- Pb6SeS2Te3 (#157): SevenNet-0 (machine-learned potential) formation energy -0.40 eV per atom
- zirconium vanadium nitride ZrVN2 (#187): PW91 (remark: doubtful: it includes the strain energy of another functional's geometry) formation energy -1.25 eV per atom
- tantalum selenide Ta2Se5 (#25): DFT-PBE formation energy -0.36 eV per atom
- vanadium nitride (#186): DFT-PBE (remark: doubtful) formation energy -0.83 eV per atom [experiment: VN (B1, Fm-3m): formation enthalpy = -217.3 kJ/mol]
- rock-salt titanium carbide: DFT-PBEsol formation energy -0.93 eV per atom [experiment: formation enthalpy = -184.5 kJ/mol (298 K)]
- praseodymium chromium antimonide Pr5Cr2Sb (#140): DFT-PBE formation energy -0.04 eV per atom
- ruthenium cobalt nickel silicide RuCoNi2Si8 (#10): DFT-PBE formation energy -0.38 eV per atom
- BiAlPAs (Pmm2): SevenNet-0 (machine-learned potential) formation energy -0.17 eV per atom